- tetragonal Fe2 Ge1 Mn1 N1 [I4/mcm]: DFT (r2SCAN) mass density 7.12 g/cc, energy relative to competing phases 110 meV/atom, cohesive energy per atom 4.41 eV per atom, DOS(EF) 0.44 per eV per atom
- triclinic Ba3 Li2 O16 P4 Zr1 [P-1]: DFT (r2SCAN) mass density 3.94 g/cc, energy relative to competing phases 12 meV/atom, cohesive energy per atom 5.83 eV per atom
- cubic Al1 Be3 Rh4 [Im-3m]: DFT (r2SCAN) bulk modulus K 220 GPa
- hexagonal Ge3 Y2 Zn1 [P6/mmm]: DFT (r2SCAN) mean atomic volume 20.5 Å³/atom